Computed values

Within HSE, BBeGaS₄ (I4̄, No. 82) is found to have a calculated least direct gap of 3.83 eV.
Within HSE, As₂Au₂Rb₂Zn (C2/m, No. 12) is found to have a calculated least direct gap of 2.42 eV.
AcOF (actinium oxyfluoride) (P4/nmm, No. 129) was studied in HSE, where its calculated least direct gap equals 5.83 eV.
Li₃PS₄ (lithium tetrathiophosphate) (P4̄3m, No. 215) was studied in HSE, where its calculated least direct gap equals 4.29 eV.
TlLaF6 (Pmn21) was studied in HSE, where its calculated least direct gap equals 4.98 eV.
LiBC₄N₄ (LiTCB) (P4̄3m, No. 215) was studied in HSE, where its calculated least direct gap equals 8.13 eV.
Within r²SCAN, Ni3I2O12 (P2) is found to have a calculated least direct gap of 1.45 eV.
Within r²SCAN+U, Cr₅F₁₁ (Amm2, No. 38) is found to have a calculated least direct gap of 1.50 eV.